Computed values

r²SCAN gives the 197Au Mössbauer spectrum of Ba2AuIn7 (P4mm) a gold quadrupole splitting Δ of -0.64 mm/s, an electric field gradient (EFG) V_zz at gold nuclei of -6.00 ×10²¹ V/m² and a η_Q(Au) of 0.00.
r²SCAN predicts that the 193Ir Mössbauer spectrum of SrY2IrO6 (P21/c) has an iridium quadrupole splitting Δ of -5.38 mm/s, an electric field gradient (EFG) V_zz at iridium nuclei of -32.5 ×10²¹ V/m² and a η_Q(Ir) of 0.67.
r²SCAN predicts that the Mössbauer hyperfine parameters of 197Au in Ba₆AuZn₅ (Cmmm, #65) has a gold quadrupole splitting Δ of -0.57 mm/s, an electric field gradient (EFG) V_zz at gold nuclei of -5.38 ×10²¹ V/m² and a η_Q(Au) of 0.18.
r²SCAN predicts that the 193Ir Mössbauer spectrum of W3IrB3 (Cmcm) has an iridium quadrupole splitting Δ of 0.44 mm/s, an electric field gradient (EFG) V_zz at iridium nuclei of 2.63 ×10²¹ V/m² and a η_Q(Ir) of 0.76.
r²SCAN gives the Mössbauer hyperfine parameters of 193Ir in YMgIr₂Ga₂ (P-3m1, #164) an iridium quadrupole splitting Δ of 1.86 mm/s, an electric field gradient (EFG) V_zz at iridium nuclei of 12.1 ×10²¹ V/m² and a η_Q(Ir) of 0.00.
r²SCAN gives the Mössbauer hyperfine parameters of 197Au in Sr₂Pt₄AuGe₃ (P-4m2, #115) a gold quadrupole splitting Δ of 0.55 mm/s, an electric field gradient (EFG) V_zz at gold nuclei of 5.21 ×10²¹ V/m² and a η_Q(Au) of 0.00.
r²SCAN gives the Mössbauer hyperfine parameters of 193Ir in Ti₂IrZn₂ (Cmmm, #65) an iridium quadrupole splitting Δ of -0.50 mm/s, an electric field gradient (EFG) V_zz at iridium nuclei of -3.13 ×10²¹ V/m² and a η_Q(Ir) of 0.42.
r2SCAN+rVV10 predicts that the Mössbauer hyperfine parameters of 197Au in AgAu₂SnTe₄ (I-42m, #121) has a gold quadrupole splitting Δ of -0.11 mm/s, an electric field gradient (EFG) V_zz at gold nuclei of -0.99 ×10²¹ V/m² and a η_Q(Au) of 0.00.
r²SCAN gives the Mössbauer hyperfine parameters of 193Ir in Rh₅IrZn₄ (P4/mmm, #123) an iridium quadrupole splitting Δ of -2.11 mm/s, an electric field gradient (EFG) V_zz at iridium nuclei of -13.7 ×10²¹ V/m² and a η_Q(Ir) of 0.00.
r²SCAN predicts that the Mössbauer hyperfine parameters of 193Ir in Pt₃IrO₈ (P6₃mc, #186) has an iridium quadrupole splitting Δ of 4.03 mm/s, an electric field gradient (EFG) V_zz at iridium nuclei of 26.1 ×10²¹ V/m² and a η_Q(Ir) of 0.00.
r²SCAN predicts that the 197Au Mössbauer spectrum of La4AuGaN (Cmcm) has a gold quadrupole splitting Δ of 4.28 mm/s, an electric field gradient (EFG) V_zz at gold nuclei of 40.3 ×10²¹ V/m² and a η_Q(Au) of 0.02.
r²SCAN gives the Mössbauer hyperfine parameters of 193Ir in Ca₂Ir₂Ge₂B (C2/m, #12) an iridium quadrupole splitting Δ of 0.80 mm/s, an electric field gradient (EFG) V_zz at iridium nuclei of 4.93 ×10²¹ V/m² and a η_Q(Ir) of 0.55.
r²SCAN predicts that the 197Au Mössbauer spectrum of LaAu4Zn2 (I4/mmm) has a gold quadrupole splitting Δ of 1.61 mm/s, an electric field gradient (EFG) V_zz at gold nuclei of 14.7 ×10²¹ V/m² and a η_Q(Au) of 0.41.
r²SCAN predicts that the 193Ir Mössbauer spectrum of MgIr4Ga3 (P4/mmm) has an iridium quadrupole splitting Δ of -0.20 mm/s, an electric field gradient (EFG) V_zz at iridium nuclei of -1.28 ×10²¹ V/m² and a η_Q(Ir) of 0.06.
r²SCAN predicts that the Mössbauer hyperfine parameters of 193Ir in Ta₂Fe₃Ir (P6₃/mmc, #194) has an iridium quadrupole splitting Δ of 0.41 mm/s, an electric field gradient (EFG) V_zz at iridium nuclei of 2.64 ×10²¹ V/m² and a η_Q(Ir) of 0.00.
r²SCAN gives the Mössbauer hyperfine parameters of 193Ir in YRh₂Ir₃ (P6/mmm, #191) an iridium quadrupole splitting Δ of -1.61 mm/s, an electric field gradient (EFG) V_zz at iridium nuclei of -10.0 ×10²¹ V/m² and a η_Q(Ir) of 0.49.
r²SCAN predicts that the Mössbauer hyperfine parameters of 197Au in BaAu₄Al₄ (I4/m, #87) has a gold quadrupole splitting Δ of 3.61 mm/s, an electric field gradient (EFG) V_zz at gold nuclei of 33.7 ×10²¹ V/m² and a η_Q(Au) of 0.24.
r²SCAN predicts that the Mössbauer hyperfine parameters of 193Ir in Co₃Ni₂Ir₂ (C2/m, #12) has an iridium quadrupole splitting Δ of -1.16 mm/s, an electric field gradient (EFG) V_zz at iridium nuclei of -6.74 ×10²¹ V/m² and a η_Q(Ir) of 0.87.
r²SCAN gives the 197Au Mössbauer spectrum of CsAuTl (P21/c) a gold quadrupole splitting Δ of -2.04 mm/s, an electric field gradient (EFG) V_zz at gold nuclei of -17.2 ×10²¹ V/m² and a η_Q(Au) of 0.86.
r²SCAN predicts that the Mössbauer hyperfine parameters of 197Au in Ta₄Nb₃Au₂ (C2/m, #12) has a gold quadrupole splitting Δ of 1.55 mm/s, an electric field gradient (EFG) V_zz at gold nuclei of 14.4 ×10²¹ V/m² and a η_Q(Au) of 0.31.
r²SCAN predicts that the Mössbauer hyperfine parameters of 193Ir in PdRhIrO₆ (P-31c, #163) has an iridium quadrupole splitting Δ of 1.41 mm/s, an electric field gradient (EFG) V_zz at iridium nuclei of 9.13 ×10²¹ V/m² and a η_Q(Ir) of 0.00.
r²SCAN gives the 193Ir Mössbauer spectrum of GdCrIrO6 (P-31c) an iridium quadrupole splitting Δ of 1.06 mm/s, an electric field gradient (EFG) V_zz at iridium nuclei of 6.85 ×10²¹ V/m² and a η_Q(Ir) of 0.00.
r²SCAN predicts that the Mössbauer hyperfine parameters of 193Ir in SrIrPtAl₅ (Imm2, #44) has an iridium quadrupole splitting Δ of -0.74 mm/s, an electric field gradient (EFG) V_zz at iridium nuclei of -4.58 ×10²¹ V/m² and a η_Q(Ir) of 0.54.
r²SCAN predicts that the Mössbauer hyperfine parameters of 197Au in Ba₂AuSn (P2₁/m, #11) has a gold quadrupole splitting Δ of 4.40 mm/s, an electric field gradient (EFG) V_zz at gold nuclei of 37.9 ×10²¹ V/m² and a η_Q(Au) of 0.77.
r²SCAN gives the Mössbauer hyperfine parameters of 197Au in AuGeTe (Pca2₁, #29) a gold quadrupole splitting Δ of 0.47 mm/s, an electric field gradient (EFG) V_zz at gold nuclei of 4.04 ×10²¹ V/m² and a η_Q(Au) of 0.79.
r²SCAN predicts that the Mössbauer hyperfine parameters of 193Ir in SrLaIrO₆ (P-31c, #163) has an iridium quadrupole splitting Δ of 1.33 mm/s, an electric field gradient (EFG) V_zz at iridium nuclei of 8.61 ×10²¹ V/m² and a η_Q(Ir) of 0.00.
r²SCAN predicts that the Mössbauer hyperfine parameters of 197Au in Ba₂Ni₂Au (Immm, #71) has a gold quadrupole splitting Δ of -4.07 mm/s, an electric field gradient (EFG) V_zz at gold nuclei of -35.6 ×10²¹ V/m² and a η_Q(Au) of 0.69.
r²SCAN gives the Mössbauer hyperfine parameters of 193Ir in Y₂Ni₄IrGe₃ (P-4m2, #115) an iridium quadrupole splitting Δ of -1.22 mm/s, an electric field gradient (EFG) V_zz at iridium nuclei of -7.94 ×10²¹ V/m² and a η_Q(Ir) of 0.00.
r²SCAN gives the Mössbauer hyperfine parameters of 193Ir in Zr₆IrAu (I4/mmm, #139) an iridium quadrupole splitting Δ of -2.59 mm/s, an electric field gradient (EFG) V_zz at iridium nuclei of -16.8 ×10²¹ V/m² and a η_Q(Ir) of 0.00.
r²SCAN predicts that the Mössbauer hyperfine parameters of 193Ir in VNi₂Ir (I-4m2, #119) has an iridium quadrupole splitting Δ of 0.05 mm/s, an electric field gradient (EFG) V_zz at iridium nuclei of 0.30 ×10²¹ V/m² and a η_Q(Ir) of 0.00.
r²SCAN predicts that the Mössbauer hyperfine parameters of 193Ir in Zr₃IrGa₅ (P-62m, #189) has an iridium quadrupole splitting Δ of 0.33 mm/s, an electric field gradient (EFG) V_zz at iridium nuclei of 2.14 ×10²¹ V/m² and a η_Q(Ir) of 0.00.
r²SCAN gives the 197Au Mössbauer spectrum of PdAuSb (I4mm) a gold quadrupole splitting Δ of -1.39 mm/s, an electric field gradient (EFG) V_zz at gold nuclei of -13.1 ×10²¹ V/m² and a η_Q(Au) of 0.00.